Simulation summary

formula  space group  method  density of states at the Fermi level with spin-orbit coupling [per eV per atom]
hafnium tin germanide Hf4SnGe  P4/mcc, no. 124  r2SCAN  0.37
intermetallic IrAu2Zn8  Immm, no. 71  r2SCAN  0.26